Compound, Symmetry, Case, Method, Remark, Result
triclinic K3NS2O6·H2O, P-1, "(01-1) face, terminated by O over 2 O, from the bulk band edges", r2SCAN, -, valence band maximum below the vacuum level 5.86 eV
rhombohedral Tm6UO12, R-3, U-on-Tm antisite defect (UTm), r²SCAN with HSE06 band edges, further charges may be stable, number of unpaired electrons outside 4f shells in charge state +3 0.00; number of unpaired electrons outside 4f shells in charge state +2 1; number of unpaired electrons outside 4f shells in charge state +1 0.00
hafnon (hafnium silicate), -, B–B defect pair (BSi–BSi), HSE06, -, metastable charge-state transition level (-1/-2) referenced to the VBM 1.39 eV; metastable charge-state transition level (-1/-2) under the CBM 5.85 eV
Li2AgSn, F-43m, "(100) surface, ending in half a plane of LiAg over LiSn", r2SCAN, -, electron work function 3.39 eV
tetragonal copper selenophosphate (Cu3PSe4), I-42m, "(001) face, terminated by a half layer of Cu over 2 Se, from the bulk band edges", r2SCAN, -, conduction band minimum below the vacuum level 4.32 eV
CuP2, P21/c, "(001) surface, ending in CuP over P", r2SCAN, -, mean in-plane tensile surface stress 1.1 N/m
Si2ON2, Cmc21, Ni on Si's site, r²SCAN with HSE06 band edges, further charges may be stable, number of unpaired electrons in the -1 charge state 3; number of unpaired electrons in the -2 charge state 2; number of unpaired electrons in the -3 charge state 1
tetragonal ordered MgSe0.2S0.8, I4/mmm, "Se-on-S antisite defect (SeS), 4e site at (0, 0, 0.1), most favorable growth conditions for the defect", r²SCAN with HSE06 band edges, -, formation energy with the Fermi level at midgap 0.04 eV
orthorhombic Zr4AlC2, Cmcm, "(021) face, terminated by Zr over C", r2SCAN, -, electron work function 3.00 eV
monoclinic Rb2TbScTe4, P2/m, Mg replacing Tb (MgTb), HSE06, further charges may be stable; 4f levels left out, charge-state transition level (0/-1) referenced to the VBM 0.04 eV; charge-state transition level (0/-1) under the CBM 1.68 eV
DyOF, R-3m, "N on O's site, in the growth that favours it most", r²SCAN with HSE06 band edges, further charges may be stable, formation energy at the VBM for charge state +3 -3.20 eV; formation energy at the VBM for charge state +2 -1.78 eV; formation energy at the VBM for charge state +1 0.65 eV; formation energy at the VBM for charge state 0 2.26 eV; formation energy at the VBM for charge state -1 4.71 eV
CsAgHfTe3, P21/m, "Ag on Hf's site, in the growth that favours it most", r²SCAN+rVV10 with HSE06 band edges, -, formation energy at the VBM for charge state -3 2.46 eV
triclinic Pd(AsF6)2, P-1, "(001) face, terminated by F over F, F and As", r²SCAN+rVV10, -, E_surf 0.12 J/m^2
Ag2SnSe3, Imm2, Sb on Sn's site, r²SCAN+rVV10 with HSE06 band edges, -, charge-state transition level (+1/0) referenced to the VBM 0.05 eV; charge-state transition level (+1/0) under the CBM 0.06 eV
rhombohedral zinc hexafluorostannate (ZnSnF6), R-3, vacancy on the F sublattice (VF), HSE06, -, charge-state transition level (+1/0) referenced to the VBM 4.76 eV; charge-state transition level (+1/0) under the CBM 1.60 eV; charge-state transition level (0/-1) referenced to the VBM 4.91 eV; charge-state transition level (0/-1) under the CBM 1.44 eV
tetragonal SrCuTeF, P4/nmm, N replacing Te (NTe), HSE06, -, charge-state transition level (0/-1) referenced to the VBM 0.57 eV; charge-state transition level (0/-1) under the CBM 1.98 eV
γ-tellurium dioxide, P212121, "(001) face, terminated by O over Te, from the bulk band edges", HSE06, -, conduction band minimum below the vacuum level 1.90 eV
orthorhombic SrV3O7, Pmmn, "(001) face, terminated by Sr over 2 O, O and 2 V, from the bulk band edges", r²SCAN+U, -, valence band maximum below the vacuum level 3.20 eV
baddeleyite (zirconia), -, La–vacancy defect pair (LaZr–VO), r2SCAN, -, charge-state transition level (+2/+1) referenced to the VBM -0.52 eV; charge-state transition level (+1/0) referenced to the VBM 3.16 eV; charge-state transition level (0/-1) referenced to the VBM 3.82 eV; charge-state transition level (-1/-2) referenced to the VBM 4.29 eV
monoclinic Mg2TaN3, C2/m, "(10-1) face, terminated by Mg2TaN3 over Mg2TaN3, from the bulk band edges", HSE06, -, conduction band minimum below the vacuum level 2.76 eV
orthorhombic Ba2MgHfSe5, Cmc21, "(010) face, terminated by a half layer of Se over Mg, from the bulk band edges", r²SCAN+rVV10, -, valence band maximum below the vacuum level 6.12 eV
ZnInPS, R3m, interstitial H, HSE06, -, charge-state transition level (+1/-1) referenced to the VBM 1.21 eV; charge-state transition level (+1/-1) under the CBM 0.48 eV
trigonal SrCu2GeS4, P3221, "(10-10) face, terminated by S over Cu, from the bulk band edges", r2SCAN, -, conduction band minimum below the vacuum level 3.35 eV
MgRu2O6, P42/mnm, "(100) surface, ending in 2 O over O", r2SCAN, -, mean in-plane tensile surface stress 0.1 N/m